r2SCAN+rVV10 predicts that a free-standing (110) film of 8 cation layers cut from polar orthorhombic (Pca21) HfO2 (polar axis c, with 2 H2O taken up on each face per 36 Å² cell) (remark: not checked against measurements) has a d_1,2 (cation layers numbered from the surface, mean of both surfaces) of 1.575 Å, a d_2,3 (cation layers numbered from the surface, mean of both surfaces) of 2.035 Å, a d_3,4 (cation layers numbered from the surface, mean of both surfaces) of 1.585 Å and a d_4,5 (cation layers numbered from the surface, mean of both surfaces) of 2.039 Å.
r2SCAN+rVV10 predicts that an unsupported 12-cation-layer ZrO2 (001) slab cleaved from the monoclinic P21/c phase (clean slab) (remark: not checked against measurements) has a d_1,2 (cation layers numbered from the surface, mean of both surfaces) of 2.655 Å, a d_2,3 (cation layers numbered from the surface, mean of both surfaces) of 2.643 Å, a d_3,4 (cation layers numbered from the surface, mean of both surfaces) of 2.630 Å, a d_4,5 (cation layers numbered from the surface, mean of both surfaces) of 2.625 Å, a d_5,6 (cation layers numbered from the surface, mean of both surfaces) of 2.621 Å and a d_6,7 (cation layers numbered from the surface, mean of both surfaces) of 2.618 Å.
r2SCAN+rVV10 predicts that an unsupported 3-cation-layer Hf0.5Zr0.5O2 (111) slab cleaved from the monoclinic P21/c phase (alternating Hf/Zr planes, optimized in-plane lattice constants, areas from the as-cut cell, no adsorbates) (remark: not checked against measurements) has a d_1,2 (cation layers numbered from the surface, mean of both surfaces) of 2.870 Å.